pristine rhodium (111) substrate, surface Rh atom (bonded to 9 Rh, and to Al of the adsorbate; level with the adsorbate-free surface's top heavy atom) beside the adsorbed product of the step AlMe3 → AlMe2* + Me*, coverage = 1.01/nm2 | RPBE ΔSCF on r2SCAN+rVV10 geometries (remark: its lab check passed, but had no case like this; the product may have lower forms) | core-level Rh 3d5/2 binding energy (from the Fermi level, calibrated to one measured line) 306.85 eV | core-level Rh 3d5/2 binding-energy shift (relative to the substrate's own line) -0.37 eV
O vacancy with added H and OH near the interface of SiO2 on Si(001) (model 2), depth in Si = 0.8 Å, relative to interface 1 | HSE06 (remark: one site in one model; one charge is only metastable; a lower structure may be missing; this method missed its lab check) | transition level above valence band of Si (+2/0) -0.41 eV | transition level above valence band of Si (+1/0) -1.12 eV
B1 MgO, complex formed by a Li-on-Mg substitution and a Ti-on-Mg substitution (Li_{Mg}–Ti_{Mg}), charge 0, spin 1/2, about Cs symmetry, nucleus: O with 1 Ti at 2.09 Å and 5 Mg at 2.12 to 2.13 Å, 2.09 Å from the atom with the most spin, mean of 2 alike | r2SCAN on HSE06 geometries | quadrupole coupling eQVzz/h of ¹⁷O 0.82 MHz | net spin on the atom (in its Voronoi cell) 0.030 electrons
InP(110), clean surface, band of the symmetric Hf-Cl stretch of Cl bonded to Hf and In (mixed with the Hf-P stretch of P bonded to Hf and three In; one mode per cell) at the reacting site after the step HfCl4 → HfCl3* + Cl*, cell area 1.5 nm² | PBEsol (remark: the product may have lower forms) | mean length of the stretching bonds 2.331 Å
NiCp(NO) adsorbed on Ni-terminated δ-Ni2Si(100) (axes b < a < c) precovered with 4.8 I per nm², surface cell area 1.05 nm² | r2SCAN+rVV10//rev-vdW-DF2 (remark: the same calculation in rev-vdW-DF2 missed its lab check on clean surfaces; an adsorbate's ring lies on the surface, and has nearly left its metal; it binds differently on the clean surface) | change in adsorption energy from the clean surface (positive if weaker) 1.48 eV
a single Re adatom on Cu(100), unreacted with the surface | PBEsol (remark: the same calculation in r2SCAN+rVV10 missed its lab check) | binding energy against the free atom (positive if bound) 3.95 eV
interfacial N dangling bond backed by three Ga, with F added, in SiO2 on the polar faces of GaN, in the GaN, 1.1 Å away from interface 2 with SiO2, nitrogen face (000-1) | HSE06 (remark: one site in one model; a metastable level; a lower structure may be missing; a nearby site is lower; a lower state of another sort isn't counted; the carrier is trapped on other atoms nearby; this method missed its lab check) | transition level above valence band of GaN (+1/0) 0.36 eV
diamond-cubic Ge, Pd on a lattice site (Pd_{Ge}), spin-polarized, total moment 0 μB at charge state 0 and 1 μB at charge state -1 | r²SCAN (remark: the spin is unsure; such energies were too low in their lab check) | vertical emission energy if radiative (electron capture at charge 0) 0.07 eV | vertical photoionization energy (electron release from charge -1) 0.15 eV | vertical emission energy if radiative (hole capture at charge -1) 0.30 eV | vertical photoionization energy (hole release from charge 0) 0.38 eV
amorphous Ga-Zn-O with Ga:Zn = 2:1, O atom (bonded to 3 Ga; 2.63 Å from the defect) at an O vacancy (charge +2; the missing O was bonded to 2 Ga and 1 Zn; nearest metals Ga at 2.0 Å, Ga at 2.4 Å, Zn at 2.9 Å, Ga at 3.0 Å and Zn at 3.7 Å) | r²SCAN (remark: not checked against measurements; a learned potential made the glass; includes a lasting rearrangement of the glass; without the cell's charged background, about 0.2 eV higher per unit of positive charge; with the core hole its sign may differ) | initial-state O 1s binding-energy shift (relative to its element's mean in the defect-free film) 0.28 eV | initial-state O 1s binding-energy shift (relative to the same atom without the defect) 0.29 eV
hydroxylated monoclinic HfO2(-111), with 2.3 terminal OH and 2.3 bridging OH per nm², surface Hf atom (bonded to 6 O, and to Cl of the adsorbate; 1.9 Å below the adsorbate-free surface's top heavy atom; one of 3 alike) beside reacted GeCl4 (split into Cl3Ge (on Hf and O) and Cl (on Hf)), coverage 0.76 per nm² | PBEsol ΔSCF on r2SCAN+rVV10 geometries (remark: its lab check passed, but had no case like this; other products may be lower; less sure for a transition metal in a compound) | core-level Hf 4f7/2 binding-energy shift (relative to the substrate's own line) 0.07 eV
freestanding (010)-oriented ZrO2 thin film 6 cation layers thick, cut from the ferroelectric orthorhombic Pca2_1 phase, polarization axis c, 2×1 in-plane supercell, no surface passivation, 1 Zr replaced by Sr plus 1 O vacancy per 54 Å², substitution in the cation layer nearest the surface | PBEsol on r2SCAN+rVV10 geometries (remark: not checked against measurements) | solution energy (taking up rock-salt SrO and giving off monoclinic ZrO2) -1.030 eV per Sr | change on doping in the vacuum-level step (face near the dopants minus far face) -1.30 eV
pristine Mo(110) slab, band of the skeletal bend at N bonded to two C and two Mo (mixed with the rock of CH3 bonded to N; the higher in wavenumber of 2 such; one mode per cell) at the reacting site after the step SiMe3(NMe2) → SiMe3* + NMe2*, cell area 1.1 nm² | r2SCAN+rVV10 (remark: not checked against measurements; the product may have lower forms) | infrared intensity (per cell, field normal to the surface) 0.0 km/mol
amorphous In-Zn-O with In:Zn = 1:1, Zn atom (neighbours O at 1.96, 1.99, 1.99 and 2.08 Å; nearest metal Zn at 2.94 Å; 2.26 Å from the defect) at an O vacancy (charge +2; the missing O was bonded to 2 In and 2 Zn; nearest metals In at 2.2 Å, Zn at 2.3 Å, Zn at 2.5 Å, In at 2.7 Å and Zn at 2.9 Å) | r²SCAN (remark: such values missed their lab check; a learned potential made the glass; includes a lasting rearrangement of the glass) | quadrupole coupling C_Q of ⁶⁷Zn 18.1 MHz | field-gradient asymmetry η 0.53
ZrO2 + 12.5 at.% Y (cation basis), orthorhombic Pbca, antipolar, with 3.12% of O sites empty to balance the dopant charge, coherent with the (001) plane of the polar phase at -2% biaxial strain, in its own most stable orientation, one SQS supercell (Zr28Y4O62) | r2SCAN+rVV10 (remark: not checked against measurements) | calculated band gap (counting any defect levels) 4.15 eV
wurtzite GaN, complex formed by a Fe-on-Ga substitution and an O-on-N substitution (Fe_{Ga}–O_{N}), charge-state-specific ground-state geometry | HSE06 (remark: not checked against measurements) | relaxation volume (charge 0) 2.7 Å³ | slope of the formation energy with tensile biaxial strain in the (001) plane (charge 0) -68 meV/% | slope of the formation energy with tensile strain under uniaxial stress along [100] (charge 0, minimum over orientations) -25 meV/% | slope of the formation energy with tensile strain under uniaxial stress along [100] (charge 0, maximum over orientations) -22 meV/%
H-covered Si(111) with one adatom bound to each topmost Si, etch step (*Si)GeBr3 + HBr(g) → *SiH + GeBr4(g) (HBr breaking the last Ge-Si back bond), 1.15 nm² surface cell | HSE06-D3(BJ)//r2SCAN+rVV10 (remark: not checked against measurements) | adsorption energy before reaction (negative if bound) -0.31 eV | reaction energy (from the separated reactants to the separated products) 0.39 eV | reaction energy (from the separated reactants to the adsorbed products, before desorption) -0.17 eV | desorption energy of the gaseous product 0.55 eV
interfacial In in the Mo(110)/SiO2(0001) coincidence interface (crystalline SiO2, α-quartz structure, O-terminated), on the most strongly compressed Mo site, 1.19 nm²/solute, 17:6 matched surface cells, rotated 4.7°, SiO2 strained by -0.9%/-4.3% | r²SCAN (remark: not checked against measurements; an idealized interface, with no sites tried inside the SiO2; the partner has distorted) | segregation energy from a substitutional site in bulk Mo (negative if bound) -0.19 eV
MoSi2 (I4/mmm), free-standing (001) slab, 1.17 nm thick,, 9 atomic planes, both surfaces ending in Si 1.29 Å above the adjacent Mo plane as cut, ordered N overlayer adsorbed on the upper surface at a coverage of 9.7 atoms nm⁻² | r²SCAN (remark: this method missed its lab check on elements' work functions) | work function (mean of the top and bottom faces) 4.60 eV
vacant O site near the interface of orthorhombic-phase Hf0.5Zr0.5O2(100) on amorphous Al2O3, at a depth of 3.4 Å in amorphous Al2O3 from interface 1, 3-fold coordinated by Al | r²SCAN (remark: one site in one model; the defect moves or rebonds away from this site; a lower structure may be missing; the same calculation in HSE06 missed its lab check) | transition level above valence band of orthorhombic Hf0.5Zr0.5O2 (+2/0) 3.91 eV
WC (P-6m2), unsupported nanowire of diameter 1.86 nm with its axis along [2-1-10], made, wire stoichiometry W38C38, 76 atoms in the 1D unit cell | RPBE on rescaled r2SCAN geometries (remark: this method missed its lab check on elements' work functions) | work function 4.64 eV
WCl5 adsorbed on the hydroxylated bixbyite Y2O3 (111) surface (3.1 bridging OH nm⁻²), non-dissociative adsorption, θ = 0.52 nm⁻² | RPBE-D3//r2SCAN+rVV10 (remark: not checked against measurements; at best metastable, as a reacted form is lower in r2SCAN+rVV10; a bond of the surface opens) | adsorption energy (negative if bound) -3.55 eV
amorphous In2O3, O atom (neighbours In at 2.15 Å (which has 5 O), In at 2.16 Å (6 O), In at 2.25 Å (4 O), In at 2.34 Å (5 O); 2.33 Å from the defect) at an O vacancy (charge 0; the missing O was bonded to 4 In; nearest metals In at 1.7 Å, In at 2.2 Å, In at 2.3 Å, In at 2.6 Å and In at 3.8 Å) | r²SCAN (remark: such values missed their lab check; a learned potential made the glass; it may ionize in a larger cell; includes a lasting rearrangement of the glass) | quadrupole coupling C_Q of ¹⁷O -2.90 MHz | field-gradient asymmetry η 0.25
Ru (P6_3/mmc), Br atom adsorption on the (0001) surface, close-packed A step (square-faceted riser), non-reconstructed (01-19) vicinal with terraces of mean width 10.5 Å bounded alternately by A and B steps, Br midway between steps at an hcp hollow site with 3 terrace Ru neighbors, line density 1 Br per 8.1 Å of step | r2SCAN+rVV10 on rescaled PBEsol geometries (remark: not checked against measurements) | energy relative to its best terrace site 0.07 eV
CH3 adsorbate on the Al termination of RuAl(100) with an existing PF3 adlayer (1.9 PF3 nm⁻²), surface cell area 1.07 nm² | rev-vdW-DF2 | net Bader charge on the adsorbate -0.75 e | work function change on adsorption 0.19 eV | highest harmonic wavenumber of the adsorbate 2974 cm-1